DFT results

In2C3 [C2/m]; r²SCAN; density: 5.508 g/cc; average nearest-neighbor distance: 1.685 angstrom; a-axis lattice constant: 6.165 angstrom; b lattice parameter: 5.359 angstrom; lattice constant c: 5.594 angstrom; cell angle beta (conventional cell): 119.9 degrees
Nb$_{3}$Ta [No. 10], with the lattice vectors of TaMo$_{3}$; HSE (remark: doubtful); mean Fermi speed: 5.048 10⁵ m/s
L12 Ni$_{3}$Pt [No. 221], -2% (110) biaxial strain; HSE; theoretical band gap E$_{g}$: 0.00 eV
YCu4Al2 [I4/mmm]; HSE (remark: doubtful: it includes the strain energy of another functional's geometry); E$_{f}$: -0.37 eV per atom
Mg$_{2}$RbKAs$_{2}$ [No. 99]; LDA; V/N: 26.0 Å³ per atom
Ru$_{3}$WSi$_{4}$ [No. 146], with the lattice vectors of WRu$_{3}$Ge$_{4}$; LDA; near-Fermi-level density of states (DOS, window half-width ≈ 0.2 eV): 0.651 states/eV per atom
AlLa$_{3}$O [No. 221], strained +3.38% in shear between [110] and [001]; HSE; theoretical band gap E$_{g}$: 0.00 eV
HfTaS₃Se [P3m1, trigonal]; rVV10; B$_{0}$: 42 GPa
FeRbF$_{6}$ [No. 166]; RS-DDH; theoretical band gap E$_{g}$: 5.82 eV
Ga$_{2}$TiMg [No. 123], with the lattice vectors of MgZrGa$_{2}$; LDA; near-Fermi-level density of states (DOS, window half-width ≈ 0.2 eV): 0.462 states/eV per atom; mean Fermi speed: 4.715 10⁵ m/s
Zn2GeTe4 [I-4]; WC; orientationally averaged effective hole mass (harmonic average): 0.152 m₀
ZnHg$_{2}$CdS$_{4}$ [No. 8], -1.5% uniaxial deformation along [100]; HISS+SOC; theoretical band gap E$_{g}$: 1.83 eV
InCu$_{7}$ [No. 225], with the lattice vectors of Pt$_{7}$In; r²SCAN; theoretical band gap E$_{g}$: 0.00 eV
PbFe$_{2}$Ca$_{3}$O$_{9}$ [No. 164]; r²SCAN; near-Fermi-level density of states (DOS, window half-width ≈ 0.4 eV): 0.084 states/eV per atom; spin polarisation near the Fermi level: 42.16 %; maximum atom-resolved spin moment: 2.550 Bohr magnetons
Sn$_{2}$Ni$_{2}$CuAg$_{3}$ [No. 38]; r²SCAN; E$_{f}$: 0.13 eV per atom
LaLuO$_{2}$ [No. 166]; GGA-PBEsol; B$_{0}$: 138 GPa